r2SCAN, averaged at 300 K, over all directions predicts that argyrodite Cu₇PS₆ (P2₁3, No. 198) has an avg. m_h* of 5.14 m₀.
the study of doping limits (r2SCAN, against HSE06's band edges) gives Ag1 Cs1 O1 (I4/mmm, No. 139) a p-type doping limit above the VBM of 0.01 eV and an n-type doping limit below the conduction band minimum of 0.18 eV.
r²SCAN gives Ag1 Cs2 S4 V1 (Fddd, No. 70) a formation enthalpy of -1.17 eV/atom.
r²SCAN gives Al1 Ni1 Ta1 (Amm2, No. 38) a shear modulus of 115 GPa and a Young's modulus of 287 GPa.
r²SCAN gives Sc10 Sn3 Te3 (P6̄2m, No. 189) a density of 5.35 g/cc, an energy relative to the most stable decomposition products of 36 meV per atom, an E_coh per atom of 4.41 eV/atom and a N(E_F) of 0.52 per eV per atom.
r²SCAN predicts that Co2 Ga2 Hf4 In3 (C2/m, No. 12) has a K_0 of 115 GPa.
vdW-DF3-opt2 gives DySiO (R-3m) a volume of 17.0 Å^3/atom.
r²SCAN predicts that CaSn4Te5 (R-3m) has a volume of 32.7 Å^3/atom.
r²SCAN gives ScInS3 (Cmc21) a density of 3.53 g/cc, an energy relative to the most stable decomposition products of 45 meV per atom and an E_coh per atom of 4.49 eV/atom.
r²SCAN gives C3 Nb2 Ti2 (R3̄m, No. 166) a volume of 12.0 Å^3/atom.
r²SCAN predicts that Mo1 Si1 U1 (Pnma, No. 62) has a volume of 17.5 Å^3/atom.
r²SCAN predicts that Mg3 Sc2 Tl3 (P4/mmm, No. 123) has a volume of 22.9 Å^3/atom.